We ran r²SCAN on r²SCAN+rVV10 geometries on an N atom (in C12H31AlN3; bonded to 2 C and Al) of reacted Al(NEt2)3 (turned into C12H31AlN3 (with H from the slab, on O)) on α-cristobalite SiO₂ (101) with silanol number αOH = 4.9 nm⁻² (single silanols) (surface coverage 0.61 nm⁻²) (remark: other products may be lower) and found that its ground-state Bader charge of N is -1.50 e, its QTAIM charge of N in the presence of the core hole, including the hole's charge is -1.30 e and its adsorbate Bader electron gain in the core-hole state (overstates charge transfer) is 0.08.
We ran r²SCAN+rVV10 on Mo cluster with 2 atoms on Al(111) (most stable configuration found, no reaction with the surface) (remark: this method missed its lab check; rests on an intact structure that is metastable against reacting with the surface) and found that its cluster binding energy per atom vs. separated adatoms on the surface (positive = bound) is 0.87 eV, its adatom detachment energy (one atom, final state an isolated adatom) is 1.74 eV, its excess energy per atom relative to the bulk metal is 2.53 eV and its cohesive energy per atom of the adsorbed cluster, including its bonding to the surface, vs. free atoms (positive = bound) is 3.46 eV.